DFT results

Cs2CrClBr5 (I4mm), spins alternating (110) planes
functional: MGGAC
magnetic moment: 0.01 μB per atom

B4FeNi7 (Cmm2, No. 35)
functional: DFT (LDA)
magnetic moment: 0.16 μB per atom

UAu2Si2 (P4/nmm)
functional: hybrid DFT (HSE06)
remark: not the ground state
magnetic moment: 0.50 μB per atom

Co16FeNi (C2/m, No. 12)
functional: DFT-PBEsol
magnetic moment: 1.61 μB per atom

CoLi9Mg2O3 (P-3m1, No. 164)
functional: DFT (r2SCAN)
remark: doubtful: the run may have ended in a false, metastable or unconverged electronic or spin state
magnetic moment: 0.03 μB per atom

Co4Ni3Pt (Pmm2, No. 25), (010)-plane biaxial strain: -1%
functional: DFT (r2SCAN)
magnetic moment: 1.24 μB per atom

CsCl-type plutonium monotelluride
functional: PBEsol+SOC
magnetic moment: 2.78 μB per atom

Mg2Mn2S3Se (R3m), on the lattice of Mg2Cd2S3Se
functional: TASK
magnetic moment: 1.25 μB per atom